{"formula": "monoclinic SnPb4S4Se", "sg": "C2, No. 5", "case": "substitutional In on the Sn site, sublattice concentration 1/5", "xc": "r2SCAN", "remark": "doubtful: the cells may differ in a second way, such as a distortion that only some of them made, so their differences needn't come from the stated change", "substitutional energy [eV]": -0.06}
{"formula": "orthorhombic Ag2Se(100)", "sg": "Pnma, No. 62", "case": "10.5 Å thick", "xc": "HISS", "remark": "doubtful: the cells may differ in a second way, such as a distortion that only some of them made, so their differences needn't come from the stated change", "calculated VBM–CBM gap [eV]": 1.48, "experiment": "bulk Ag2Se (P212121): band gap = 0.08 eV (293 K)"}